Calculated properties

Sn6GeSi3 (P1), neutral Si-on-Sn antisite (site 4 of 6), 30-atom cell / HISS / DOS within ~0.4 eV of EF 0.052 states/eV per atom
rhombohedral HfZr7C4N (R3m) / r2SCAN (remark: doubtful: the average over energy may be far from the value at the Fermi level itself, and can even change the other way) / DOS within ~0.4 eV of EF 0.354 states/eV per atom
Sn4Si12C4Ge11P (Cm) / r2SCAN+rVV10 / DOS within ~0.4 eV of EF 0.101 states/eV per atom
trigonal ordered Hf0.5Zr0.5As0.5P0.5 (P-3m1) / MS-PBEl / DOS within ~0.4 eV of EF 0.261 states/eV per atom
trigonal Ba3AgSb2O9 (P-3m1) / PBEsol (remark: doubtful: a missing or small moment may come from starting with too little spin, or none) / DOS within ~0.4 eV of EF 0.204 states/eV per atom
Sc8Se3S4 (C2/m) / r2SCAN+SOC / DOS within ~0.4 eV of EF 0.514 states/eV per atom
hexagonal YSi2, vanadium substituting for Si, sublattice concentration 1/24 / r2SCAN / DOS within ~0.4 eV of EF 0.467 states/eV per atom / spin polarization ratio near the Fermi energy -1.36 % / net μ_spin per cell 2.634 Bohr magnetons / highest spin magnetic moment among all atomic sites 2.151 Bohr magnetons
Ca2PtAu (Amm2), neutral Ca-on-Au antisite, 24-atom cell / r2SCAN / DOS within ~0.4 eV of EF 0.425 states/eV per atom